First-principles data

Hf2TaSe4Te2 (space group No. 156), uniaxially strained by -0.5% along [1-100] | r²SCAN+D3(BJ) | volume: 25.8 Å³ per atom
Ag9Pt (space group No. 123) | DFT-r2SCAN | volume: 17.0 Å³ per atom
NiCu2Sn2 (space group P-6m2) | DFT-HSE06 | volume: 16.4 Å³ per atom
Au2PtZn4 (space group No. 166) | r²SCAN+SOC | volume: 16.1 Å³ per atom
MgCd5S2Te4 (space group No. 156), under 3 GPa pressure | HISS | volume: 29.4 Å³ per atom
In4NAs2Sb (space group No. 82) | DFT-PBEsol | volume: 25.7 Å³ per atom
Ti3Mn2Fe (space group No. 123), +3% equibiaxial strain in (001) | PET-OMat-S (machine-learned potential) | volume: 13.7 Å³ per atom
Cs2ZrSe3 (space group No. 63) | DFT-PBEsol | volume: 36.2 Å³ per atom
CoInSi (space group No. 11) | DFT-PBEsol | volume: 15.2 Å³ per atom
Nb3C2P (space group P63/mmc) | PET-MAD-S 1.6 (machine-learned potential) | volume: 12.9 Å³ per atom
Fe3GaN (space group Pm-3m) | DFT (LDA) | volume: 9.7 Å³ per atom
Cs2K3ClI4 (space group No. 71) | MACE-MPA-0 (machine-learned potential) | volume: 48.7 Å³ per atom
HfAuCu4 (space group No. 216), under 4 GPa pressure | r²SCAN+SOC | volume: 13.3 Å³ per atom
PtAu2 (space group No. 12), uniaxially strained by +1.2% along [100] | CHGNet 0.3.0 (machine-learned potential) | volume: 17.3 Å³ per atom
zirconium disulfide (space group No. 166), -1% equibiaxial strain in (0001) | r²SCAN+D3(BJ) | volume: 22.6 Å³ per atom
MgAcGeBr (space group R-3m) | HSE06+D3(BJ) | volume: 29.4 Å³ per atom